Calculated properties

## Cu4InSn in F-43m
r2SCAN results
formation energy from the elements: 0.0 eV atom⁻¹

## Cs2 H6 Si1 in Fm3̄m
PBEsol results
formation energy from the elements: -0.3 eV atom⁻¹

## PdSiS3 in C2/m
r2SCAN+rVV10 results
formation energy from the elements: -0.7 eV atom⁻¹

## Ag1 Sn3 in R3̄m
OFR2 results
formation energy from the elements: 0.1 eV atom⁻¹

## Ga1 Ta3 in Pm3̄n
r2SCAN results
formation energy from the elements: -0.1 eV atom⁻¹

## AgCu2PS4 in I-42m
PBEsol results
formation energy from the elements: -0.3 eV atom⁻¹

## Hf2 S2 Se4 Zr1 in P3m1
MACE-MPA-0 (machine-learned potential) results
remark: doubtful: it includes the strain energy of another functional's geometry
formation energy from the elements: -1.4 eV atom⁻¹

## MgYPdAu in F-43m
LDA results
formation energy from the elements: -0.8 eV atom⁻¹

## Al1 Bi3 Te6 in R3m
r2SCAN+D3(BJ) results
formation energy from the elements: -0.3 eV atom⁻¹

## Zr6ScGa2O3 in C2/m
MACE-MPA-0 (machine-learned potential) results
formation energy from the elements: -1.4 eV atom⁻¹

## Mn1 Sb2 in Pnnm
HSE06 results
remark: doubtful: it relaxed to a cell whose proportions differ from the given one's by over 8%
formation energy from the elements: -0.1 eV atom⁻¹

## C4 Hf1 Nb1 Ta2 in Pmm2
LDA results
formation energy from the elements: -0.8 eV atom⁻¹

## C1 Y2 in P3̄m1
r2SCAN-L results
formation energy from the elements: -0.4 eV atom⁻¹

## Pt1 Ta1 in P4/mmm
rMS-RPBEl results
formation energy from the elements: -0.7 eV atom⁻¹

## Cd1 O3 Sr2 in Immm
r2SCAN results
formation energy from the elements: -2.4 eV atom⁻¹

## PtAg2Cu3 in P-6m2
r2SCAN results
formation energy from the elements: 0.0 eV atom⁻¹